Calculated properties

Ag8Al [I4/mmm], (001) surface, 4.1 Å film
functional: HSE06
remark: doubtful: it includes the strain energy of another functional's geometry
surface energy per unit area: 0.91 J/m2

Sc6RhAs2 [No. 189]
functional: optB86b-vdW
remark: doubtful: it includes the strain energy of another functional's geometry
heat of formation: -0.89 eV atom⁻¹